According to r2SCAN, Zr5Co4Sb5 (I-4m2) has a mass per unit volume of 7.86 g/cm³, a ΔE vs. competing phases of 45 meV atom⁻¹, a cohesive energy (E_coh) of 5.02 eV/atom and a DOS at E_F of 0.19 per eV per atom.
According to r2SCAN+U+rVV10, Mn7Br13 (P3) has a mass per unit volume of 4.37 g/cm³ and a ΔE vs. competing phases of 109 meV atom⁻¹.
At the r2SCAN level, NaEuAsS4 (Ama2, orthorhombic) shows a mass per unit volume of 3.73 g/cm³, a ΔE vs. competing phases of 11 meV atom⁻¹ and a cohesive energy (E_coh) of 3.69 eV/atom.
At the PBE level, RbSb (P212121) shows a mass per unit volume of 3.83 g/cm³, a ΔE vs. competing phases of -36 meV atom⁻¹ and a cohesive energy (E_coh) of 2.17 eV/atom. Experiment gives RbSb (P212121) a density of 4.08 g/cm³ (X-ray).